DFT results

Within transition-state theory on ωB97M-V//r²SCAN+rVV10, the reaction O-H* + HfCp2Me2 → O-Hf(C5H5)2Me* + CH4 (HfCp2Me2 = bis(cyclopentadienyl)dimethylhafnium) on amorphous SiO2 with 4.1×10¹⁴ OH/cm² (A = 1.45 nm², P = 10 Pa) (remark: not checked against measurements; one patch of a glass that a learned potential made; the slab has a lower form) is found to have a Arrhenius activation energy of desorption of the gaseous product (250 °C) of 0.07 eV and a log10 of the rate constant of desorption of the gaseous product in s⁻¹ (250 °C) of 11.9.